Simulation summary

Within GGA-PBEsol, Ga5AlP4Sb2 [Pmm2] is found to have a compression modulus of 72 GPa.